Simulation summary

scalar-relativistic r2SCAN run on single gas-phase pair of neutral Ni and Pb atoms, unrestricted formalism, lowest electronic state obtained (remark: spin-contaminated, so the true ground state's may differ) finished: net number of unpaired spins (2.2 Å apart) = 0.00